Within HSE06+D3(BJ), C₄H₄GaI₃N₂ (P-1, triclinic) (-0.8% isotropic strain within the (001) plane) is found to have a calculated lowest direct band-gap energy E_dir of 3.326 eV. Within HSE12s, Pb₃MoO₆ (C2/m, monoclinic) is found to have a calculated lowest direct band-gap energy E_dir of 2.065 eV and an optical transition energy (median) of 5.775 eV. Within r2SCAN meta-GGA, Ga₄BAs₃Sb₂ (Cm, monoclinic) is found to have a calculated lowest direct band-gap energy E_dir of 0.691 eV. Within r2SCAN meta-GGA, MgP₂O₆ (magnesium metaphosphate) (C2/m, monoclinic) is found to have a calculated lowest direct band-gap energy E_dir of 6.165 eV. In₂Hf₂O₇ (C2/m, monoclinic) (lattice fixed to that of Ga₂Hf₂O₇) was studied in HSE06 hybrid DFT, where its calculated lowest direct band-gap energy E_dir equals 3.261 eV. Within HSE06 hybrid DFT, ordered In₀.₈Al₀.₂N (Cm, monoclinic) (-0.5% isotropic strain within the (001) plane) is found to have a calculated lowest direct band-gap energy E_dir of 1.112 eV. Within rVV10, Mo4Te5S3 (Cm) (+3% shear strain between [001] and [010]) is found to have a calculated lowest direct band-gap energy E_dir of 0.939 eV. ReMoVSe5Te (Cm) (+5.4% shear strain between [010] and [100]) was studied in HSE06+D3, where its calculated lowest direct band-gap energy E_dir equals 1.354 eV, its ΔE vs. the undeformed cell equals 5.266 meV atom⁻¹ and its shear stress τ equals 1.491 GPa.